Calculated properties

At the MS1 level, NbVO<sub>5</sub> in P4/nmm shows an E<sub>form</sub> of -2.61 eV per atom.